First-principles data

* C substitution for Si at the Si-terminated CoSi2(111) ∥ bcc Ta(110) CSL interface, substituting on the most compressed Si site, one solute atom per 1.22 nm², matched at 5:8 surface cells, rotated by 24.7°, Ta strained by 0.5% and -1.5%: r2SCAN meta-GGA (remark: not checked against measurements; an idealized interface, with no sites tried inside the Ta) segregation energy from a substitutional site in bulk CoSi2 (negative if bound) -0.51 eV
* tin substituted for cobalt at the Σ11 (113)[1-10] symmetrical tilt grain boundary in fluorite-structured CoSi2, substituting for Co 3.6 Å from the boundary plane, one solute atom per 0.94 nm²: r2SCAN meta-GGA (remark: not checked against measurements) segregation energy from a substitutional site in bulk CoSi2 (negative if bound) 0.05 eV
* Ru substituting for Co at the coincidence interface of Si-terminated CoSi2(111) with Ta-terminated WC-type TaN(0001), substituting on the most open Co site, one solute atom per 0.86 nm², matched at 7:12 surface cells, rotated by 10.9°, TaN strained by -2.2% and -2.2%: r2SCAN meta-GGA (remark: not checked against measurements; an idealized interface, with no sites tried inside the TaN) segregation energy from a substitutional site in bulk CoSi2 (negative if bound) -1.07 eV
* C on a Si site at the Si-terminated CoSi2(111)/N-terminated wurtzite AlN(000-1) coincidence interface, substituting for Si 2.9 Å from the interface plane, one solute atom per 1.10 nm², matched at 9:13 surface cells, rotated by 13.9°, AlN strained by 0.7% and 0.7%: r2SCAN meta-GGA (remark: not checked against measurements; an idealized interface, with no sites tried inside the AlN; may depend strongly on the coverage; the solute relaxes over 1 Å off that site) segregation energy from a substitutional site in bulk CoSi2 (negative if bound) -0.86 eV
* magnesium substituted for silicon at the coincidence interface between silicon-terminated CoSi2(111) and beta-Si3N4(0001), substituting for Si 2.3 Å from the interface plane, one solute atom per 0.49 nm², matched at 4:1 surface cells, rotated by 0°, Si3N4 strained by -1.2% and -1.2%: r2SCAN meta-GGA (remark: not checked against measurements; an idealized interface, with no sites tried inside the Si3N4; depends on the coverage, as the cell is narrow) segregation energy from a substitutional site in bulk CoSi2 (negative if bound) -0.26 eV
* Cu atom occupying an interfacial Si site in the CoSi2(111)/3C-SiC(111) coincidence structure (both slabs Si-terminated), one solute atom per 1.10 nm², matched at 9:13 surface cells, rotated by 13.9°, SiC strained by 1.5% and 1.5%: RPBE (remark: not checked against measurements; an idealized interface, with no sites tried inside the SiC) segregation energy from a substitutional site in bulk CoSi2 (negative if bound) (most stable site) -0.36 eV